| Formula | Case | Theory | Remark | Result |
|---|---|---|---|---|
| dehydrated amorphous SiO2 with strained, exposed Si sites and 1.4 free OH/nm² | surface O atom (bonded to Si, and to Mo of the adsorbate; 0.2 Å below the adsorbate-free surface's top heavy atom) beside reacted MoOCl4 (inserted into a surface Si-O bond), areal coverage of 0.69 per square nanometer | r2SCAN ΔSCF on r2SCAN+rVV10 geometries | its lab check passed, but had no case like this; one small patch, and a learned potential made the glass; the surface is metastable, as it has a lower form; other products may be lower | O 1s XPS peak position on a binding-energy scale zeroed at the adsorbate-free surface's vacuum level and calibrated with one measured line 537.51 eV; O 1s BE shift from the substrate signal -0.66 eV; O 1s CLS in the initial-state approximation, relative to the substrate peak 0.87 eV; relaxation contribution to the O 1s chemical shift with respect to the substrate peak -1.53 eV |
| bare m-HfO2(001) surface | surface O atom (bonded to 3 Hf; 1.7 Å below the surface's top heavy atom; one of 4 alike) | r2SCAN ΔSCF on r2SCAN+rVV10 geometries | its lab check passed, but had no case like this; the surface is metastable, as it has a lower form | O 1s binding energy (referenced to the vacuum level, calibrated to one measured line) 536.33 eV; O 1s BE shift from the substrate signal 0.28 eV; O 1s CLS in the initial-state approximation, relative to the substrate peak 0.07 eV; relaxation contribution to the O 1s chemical shift with respect to the substrate peak 0.21 eV |
| amorphous Al2O3 with 7.2 OH per nm² | O atom (bonded to C and Si, and to Al of the surface) of intact adsorbed SiMe3(OMe), coverage 0.90 per nm² | HSE06 ΔSCF on r2SCAN+rVV10 geometries | its lab check passed, but had no case like this; one small patch, and a learned potential made the glass; the surface is metastable, as it has a lower form | O 1s XPS peak position on a binding-energy scale zeroed at the adsorbate-free surface's vacuum level and calibrated with one measured line 538.58 eV; O 1s BE shift from the substrate signal 2.59 eV |